With DFT (r2SCAN), we obtain for N-site S in β-trisilicon tetranitride (substitutional on Wyckoff letter c (multiplicity 2), silicon coordination number 3, mean neighbour distance 1.73 Å) a closest sulfur–silicon distance, charge state -1 of 2.03 Å and an off-center distance of the S dopant, charge state -1 of 0.20 Å.